Computed values

Compound; System; Method; Remark; Rh 3d5/2 binding energy (referenced to the Fermi level, calibrated to one measured line) [eV]; Rhodium 3d5/2 core-electron binding energy shift (ΔCEBE) from the same level in the substrate [eV]; Rh 3d5/2 XPS shift due to initial-state effects, measured from the substrate's own peak [eV]; Final-state term of ΔEB(Rh 3d5/2) relative to the substrate peak [eV]
uncovered (111) face of rhodium; "surface Rh atom (bonded to H and 9 Rh, and to Ge of the adsorbate; 0.1 Å above the adsorbate-free surface's top heavy atom; one of 3 alike) beside reacted GeH4 (split into GeH (on Rh) and 3 × H (on Rh)), at a coverage of 1.01/nm²"; r2SCAN ΔSCF on r2SCAN+rVV10 geometries; "its lab check passed, but had no case like this; other products may be lower"; 307.04; -0.18; -0.41; 0.23